Compound  System  Method  Remark  Optical band gap widening (undoped host, same electron concentration, jellium background) [eV]  Optical effective mass of the undoped host with the same number of electrons added in a jellium background [m0]  Unscreened Drude plasma energy with the dopants replaced by jellium at the same free-electron density [eV]
GaAlAs$_{2}$ (P-4m2) with a substitutional Si concentration of 6.8×10²⁰/cm³ (6.25% of Al lattice sites)  ordered alloy phase, periodic dopants in the neutral charge state, undoped r2SCAN lattice vectors, spin-orbit effects omitted  LAK on r²SCAN geometries  the same calculation in HSE06 missed its lab check; the sampled k-points may miss some valleys  0.248  0.354  1.63